carbon on oxygen's site with extra hydrogen near the interface of amorphous SiO2 on amorphous InGaZnO4, model 2, 1.7 Å into the a-SiO2 from interface 1 / TASK (remark: one site in one model; a metastable level in HSE06; the passivant doesn't stay bonded at the defect; includes a wider rearrangement of the stack; its depth differs with its charge; the same calculation in HSE06 missed its lab check) / thermodynamic charge-state transition energy (+3/+2) measured from the valence band top of amorphous InGaZnO4 0.40 eV
nitrogen substituting for oxygen together with added fluorine near the amorphous Al2O3/amorphous InGaZnO4 interface, 0.2 Å into the a-InGaZnO4 from interface 1 / HSE06 (remark: one site in one model; one charge is only metastable; the glass itself may hold the carrier; includes a wider rearrangement of the stack; this method missed its lab check) / thermodynamic charge-state transition energy (+1/0) measured from the valence band top of amorphous InGaZnO4 3.00 eV / thermodynamic charge-state transition energy (+1/-2) measured from the valence band top of amorphous InGaZnO4 2.67 eV